According to PBEsol, the manganese nickel gold antimonide Mn<sub>2</sub>NiAuSb<sub>2</sub> (space group R3m, #160) has a volume of 18.8 A^3/atom.

At the PW91 level, the silver aluminum gallium telluride Ag<sub>2</sub>AlGaTe<sub>4</sub> (space group I-4, #82) shows a volume of 32.0 A^3/atom.